Calculations on a Zr_Hf-Nᵢ pair in monoclinic HfO₂ (No. 14) (spin-1/2 center with charge +2 and roughly C1 symmetry) with r2SCAN on HSE06 geometries yield a net spin on all the Hf atoms of 0.02 electrons, a net spin on all the N atoms of 0.66 electrons, a net spin on all the O atoms of 0.32 electrons and a net spin on all the Zr atoms of -0.01 electrons.
Calculations on Si on Hf's site next to W on Hf's site in HfZrO4 (Pc) (polar orthorhombic phase, Hf and Zr in alternate (001) planes, charge 0, spin 1, about C1 symmetry) with PBEsol on HSE06 geometries yield a net spin on all the Hf atoms of 0.05 electrons, a net spin on all the O atoms of 0.47 electrons, a net spin on all the Si atoms of 0.00 electrons, a net spin on all the W atoms of 1.34 electrons and a net spin on all the Zr atoms of 0.14 electrons.